Simulation summary

compound & space group & case & measured & functional & remark & result \\
\hline
orthorhombic GaInN$_2$ & Pmc2$_1$ & (010)-oriented surface, 5.8 Å thick & - & DFT (PBE) & doubtful: it includes the strain energy of another functional's geometry & specific surface energy 1.34 J/m2 \\
Sc2Au2SnGe & P-4m2 & neutral Sn interstitial, 24-atom cell, from the pure elements & - & PET-OMat-S (machine-learned potential) & - & defect formation energy 1.87 eV \\
YNiAl & P-62m & (10-10) surface, 12.1 Å film & - & WC & - & near-Fermi-level density of states (DOS, window half-width ≈ 0.2 eV) 0.863 states/eV per atom \\
beta-Li3PO4 & Pmn21 & Sn substituting for P, 1 in 4 & - & DFT (r2SCAN) & - & net μ$_{spin}$ per cell 1 Bohr magnetons; maximum spin magnetic moment on a single atom 0.151 Bohr magnetons \\
alpha-CsF$_2$H & I4/mcm & - & a = 6.14, c = 7.84 Å (α, 313 K), density = 3.86 g/cm³ & DFT (PBEsol) & - & length of lattice vector a 6.103 Å; unit-cell parameter c 7.693 Å; density 3.985 g/cc; mean NN distance 1.627 Å; average distance d$_{avg}$ from Cs to the 8 nearest atoms 3.062 Å \\
Y2O2Se & P-3m1 & neutral O vacancy, 30-atom cell & - & DFT (PBE) & - & average nearest-neighbor outward relaxation at the defect site 0.066 Å; greatest distance moved by any host atom 0.076 Å \\
monoclinic Al$_2$InN$_4$Sc & P2/m & - & - & DFT (PBEsol) & - & length of lattice vector a 5.247 Å; b-axis lattice constant 3.058 Å; unit-cell parameter c 5.324 Å \\
tetragonal InMgRuZr & P4mm & - & - & PET-OMat-S (machine-learned potential) & - & average volume per atom 19.4 Å3/atom \\
cubic IK & Fm-3m & Te on the I site (Te$_{I}$), 1 in every 16 substituted & - & DFT (PBE) & - & length of lattice vector a 7.192 Å; ⟨d⟩ from the doped site to its 6 NNs 3.621 Å; atomic volume change ΔΩ/Ω$_0$ 0.217 % \\
InGa4AsP4 & I-4 & - & - & PET-OMat-S+D3(BJ) (machine-learned potential) & - & formation energy from the elements -0.33 eV atom⁻¹ \\
Ti2CO2 & I-4m2 & As substituting for C, 1 in 5 & - & r2SCAN+rVV10 & doubtful: the moment doesn't fit the electron count, so bands are partly filled on this k-mesh & net μ$_{spin}$ per cell 0.852 Bohr magnetons; maximum spin magnetic moment on a single atom 0.082 Bohr magnetons \\
trigonal CGe$_2$Si$_3$ & P3m1 & - & - & PET-OMat-S (machine-learned potential) & - & average volume per atom 17.7 Å3/atom \\
monoclinic HfSi$_8$TaTi$_2$ & Pm & neutral vacant Si site (Va$_{Si}$) (site 2 of 8), 24-atom supercell, referenced to the pure elements & - & SevenNet-l3i5 (machine-learned potential) & - & defect formation energy 1.06 eV \\
monoclinic Ge$_2$S$_2$SeSn$_2$Te & Pm & - & - & rSCAN & doubtful: it includes the strain energy of another functional's geometry & excess enthalpy over a mechanical mixture of Pm Sn$_2$Ge$_2$Se$_3$Te and Pm Sn$_2$Ge$_2$S$_3$Te -0.233 meV atom⁻¹ \\
Ga2SeS & P3m1 & sheet, 2 layers & - & DFT-LDA & doubtful & electron affinity (EA) 4.79 eV \\
ReMo$_{2}$WS$_{8}$ & Pmm2 & substitutional In on the Mo site (InMo) (site 1 of 2), 1 out of 4 & - & DFT-LDA & doubtful & near-Fermi-level density of states (DOS, window half-width ≈ 0.4 eV) 0.193 states/eV per atom \\
trigonal Se$_2$V & P-3m1 & sheet, 4L & - & vdW-DF-cx & not the ground state & near-Fermi-level density of states (DOS, window half-width ≈ 0.2 eV) 0.639 states/eV per atom; spin polarization P close to the Fermi level -3.05 %; maximum spin magnetic moment on a single atom 0.537 Bohr magnetons \\
GeHSn & - & sheet & - & DFT (PBE) & - & electron affinity (EA) 4.62 eV \\
orthorhombic Mo$_2$Sn$_6$W & C222 & - & - & DFT (r2SCAN) & - & average distance d$_{avg}$ from W to the 10 nearest atoms 2.964 Å \\
monoclinic As$_2$BrClGa$_4$ & Pm & - & - & DFT-LDA & - & directional harmonic mean hole mass ⟨1/m$_h$*⟩⁻¹ 0.879 m0 \\
trigonal S$_3$TeZr$_2$ & P3m1 & neutral vacant Zr site (Va$_{Zr}$) (3-fold site), supercell size: 24 atoms & - & PBE+D3(BJ) & doubtful: the cell, or its vacuum, may be too small for this result & greatest distance moved by any host atom 0.364 Å \\
Ni2Al5 & C2/m & (100) surface, 8.9 Å film & - & PET-OMat-S (machine-learned potential) & - & specific surface energy 1.05 J/m2 \\
orthorhombic CN$_2$Zr$_3$ & Immm & (001)-oriented surface, 14.6 Å thick & - & DFT (PBEsol) & - & near-Fermi-level density of states (DOS, window half-width ≈ 0.2 eV) 0.333 states/eV per atom \\
rhombohedral BaO$_6$SrTi$_2$ & R3m & - & - & DFT (r2SCAN) & - & formation energy from the elements -3.43 eV atom⁻¹ \\
GeSi2N4 & I-42d & Al substituting for Si, 1 in 8 & - & DFT (PBE) & doubtful: it includes the strain energy of another functional's geometry & energy of substitution 0.83 eV \\
rhombohedral AlAsGaSb & R3m & - & - & SevenNet-0 (machine-learned potential) & - & average volume per atom 27.0 Å3/atom \\
rhombohedral AlO$_4$ScZn & R3m & - & - & DFT (PBE) & - & average electron effective mass 0.40 m0 \\
monoclinic FeNi & C2/m & (001)-oriented surface, 8.5 Å thick & - & vdW-DF-C09 & - & net spin moment 1.70 Bohr magnetons per atom \\
triclinic HfO$_{16}$Zr$_7$ & P1 & - & - & DFT-LDA & doubtful: it includes the strain energy of another functional's geometry & formation energy from the elements -3.86 eV atom⁻¹ \\
hexagonal BiRb$_3$ & P6$_3$/mmc & - & - & PET-OMat-S (machine-learned potential) & - & formation energy from the elements -0.32 eV atom⁻¹ \\
Li2MgHg & P4/mmm & - & - & DFT (r2SCAN) & - & computed band-gap energy 0.00 eV \\
wurtzite MgS & P6$_3$mc & neutral vacant Mg site (Va$_{Mg}$), supercell size: 36 atoms & - & DFT (r2SCAN) & - & net μ$_{spin}$ per cell 2 Bohr magnetons; maximum spin magnetic moment on a single atom 0.296 Bohr magnetons \\